First-principles data

Calculations on the removal of one surface atom as SiF(g) on initially bare Si0.5Ge0.5(100), with buckled dimers (p(2×2)), after adsorbing 3.3 F per nm² (1.23 nm² cell) with RPBE//r²SCAN+rVV10 (remark: not checked against measurements; an upper bound; one random arrangement of the alloy) yield a removal energy (at the easiest site found, with any ligands taken from the surface) of 3.74 eV.
With RPBE//r²SCAN+rVV10, we obtain for the removal of one surface atom as SiBr2(g) on initially bare Si(100), with buckled dimers (p(2×2)), after adsorbing 1.7 HBr per nm² (1.18 nm² cell) (remark: not checked against measurements; an upper bound) a removal energy (at the easiest site found, with any ligands taken from the surface) of 4.55 eV.